DFT results

Q: What does r2SCAN meta-GGA give for BaMgGeO4 in P63?
A: The calculated E_gap is 4.07 eV.